First-principles data

Formula; Space group; Functional; Density of states at the Fermi energy [per eV per atom]
YNi2Zn; No. 194; r2SCAN; 0.54
Y2AgSn3; Fmmm; r2SCAN; 0.37